First-principles data

Q: What does r2SCAN+rVV10 give for CaPbBr4 in C2/m, monoclinic?
A: The E_f is -1.7 eV/atom.

Q: What does r2SCAN give for LaPtIn in Pnma, orthorhombic?
A: The magnetic moment per atom is 0.0 μ_B/atom.

Q: What does r2SCAN give for RuOsVO6 in P4_2nm, tetragonal?
A: The theoretical band gap Eg is 0.0 eV.

Task: estimate the r2SCAN+U+rVV10 result for ZnFeInO4 in P2/m, monoclinic.
Answer: spin-spiral stabilization energy relative to the most stable collinear configuration 0.0 meV per magnetic atom, fractional lowering of the spin-twist energy by competing exchange 0.0 %, angle away from parallel or antiparallel alignment for the spiral's nearest rotating spins 0.00 ° and turn angle per unit length of the magnetic spiral 0 ° per nm